[r²SCAN] AgNiAu2 in F-43m (remark: doubtful): DOS near E_F (about ±0.2 eV) = 0.475 states/eV per atom
[LDA] rhombohedral AlBiO3 in R3c, -0.75% biaxial strain in the (0001) plane: computed bandgap = 2.62 eV
[GGA-PBE] Nb2Se3Te in P3m1 (remark: doubtful: it includes the strain energy of another functional's geometry): enthalpy of formation = -0.73 eV atom⁻¹
[GGA-PBEsol] ZnSnGe2N4 in Cm: average volume per atom = 13.4 Å3/atom
[vdW-DF] Sn6CuAu5 in P-3m1: enthalpy of formation = -0.02 eV atom⁻¹
[GFN1-xTB (tight binding)] AlB5N6 in Cm, -3.6% biaxial strain in the (100) plane, other dimensions held: computed bandgap = 3.49 eV
[GGA-PBEsol] ordered Mg0.25Zn0.75O in Pmm2 (remark: without LO-TO splitting): ω_max(Γ) = 551 cm^-1
[PET-OMAD-S+D3(BJ) (machine-learned potential)] ordered Hf0.5Zr0.25Ti0.25O2 in C2/m, -1.5% biaxial strain in the (001) plane: elastic strain energy = 5.193 meV atom⁻¹, half-trace of the in-plane stress tensor (compression negative) = -4.707 GPa